DFT-r2SCAN predicts that Ca2LaAu6 [P6/mmm] has a states at the Fermi level of 0.52 per eV per atom.
DFT-r2SCAN predicts that Sr3Ag4Zn4 [Immm] has a states at the Fermi level of 0.52 per eV per atom.
DFT-r2SCAN gives Sc3ZrAg2 [P4/mmm] a states at the Fermi level of 0.87 per eV per atom.
r2SCAN+rVV10 predicts that FrYbS2 [R-3m] has a states at the Fermi level of 0.37 per eV per atom.
DFT-r2SCAN gives YMnFe4 [F-43m] a states at the Fermi level of 1.16 per eV per atom.
DFT-r2SCAN gives Mn2CoIr9 [P4/mmm] a states at the Fermi level of 0.84 per eV per atom.
DFT-r2SCAN predicts that NbV14W [Cmmm] has a states at the Fermi level of 1.14 per eV per atom.
DFT-r2SCAN predicts that La12Ni5Bi [Immm] has a states at the Fermi level of 0.91 per eV per atom.